Simulation summary

HSE06 predicts that interstitial Cu in 4H-SiC [P63mc] (in its lowest form at each charge) (remark: not checked against measurements) has a V_rel (q = +1, E_F = VBM) of 10.1 Å3, an Ω_rel for q = +1 with E_F at the conduction-band minimum of 10.5 Å3, a gradient of formation energy against tensile biaxial strain, (001) plane, charge +1, p-type limit (E_F at VBM) of -301 meV/% and a linear coefficient of E_f(ε) for uniaxial stress in the [100] direction, ε > 0 in tension, charge state +1, ε_F at the VBM of -119 meV/%.